First-principles data

Q: What does HSE03 give for EuLaZn$_{3}$In intermetallic (P3m1, trigonal)?
A: The total magnetic moment per atom is 1.2 μB/atom.

Q: What does DFT-r2SCAN give for ScCoPdIn intermetallic (F-43m, cubic)?
A: The total magnetic moment per atom is 0.3 μB/atom.